1. NiZnGa4 [C2/m]: PET-OMat-S (machine-learned potential) lowest optical phonon at the zone centre (negative if imaginary) 52.89 cm⁻¹
2. Fe$_{2}$CoNi [Pmmm]: PBEsol lowest optical phonon at the zone centre (negative if imaginary) 135.7 cm⁻¹
3. InGa$_{2}$Al$_{2}$As$_{5}$ [R3m]: PET-MAD-S 1.6 (machine-learned potential) lowest optical phonon at the zone centre (negative if imaginary) 39.18 cm⁻¹
4. Cd$_{5}$S$_{3}$SeTe [R3m]: Stillinger-Weber (force field) lowest optical phonon at the zone centre (negative if imaginary) 41.82 cm⁻¹
5. Sn$_{2}$GeSe$_{6}$ [R$\bar{3}$]: PET-OMAD-S+D3(BJ) (machine-learned potential) lowest optical phonon at the zone centre (negative if imaginary) 66.42 cm⁻¹
6. PtNiAl3 [P3m1]: MACE-MPA-0 (machine-learned potential) lowest optical phonon at the zone centre (negative if imaginary) 131.1 cm⁻¹
7. Ge3SSeTe [P3m1]: PBEsol lowest optical phonon at the zone centre (negative if imaginary) -94.21 cm⁻¹
8. Bi$_{2}$Sb$_{2}$S$_{3}$Te$_{3}$ [Cm]: PET-OMAD-S+D3(BJ) (machine-learned potential) lowest optical phonon at the zone centre (negative if imaginary) 37.35 cm⁻¹